Formula  Symmetry  Method  Density of states within about 0.2 eV of the Fermi level [states/eV per atom]
Zn₃Sc  P6₃/mmc  DFT-r2SCAN  0.442